Simulation summary

| Formula | Symmetry | Functional | Atomic volume [Å³/atom] |
|---|---|---|---|
| In2NbO5 | Pnma | r2SCAN | 12.8 |
| Ca2InS2I3 | C2/m | r2SCAN | 36.6 |
| AcPt2 | P6/mmm | r2SCAN | 24.6 |
| PdGaAl | Pnma | r2SCAN | 17.1 |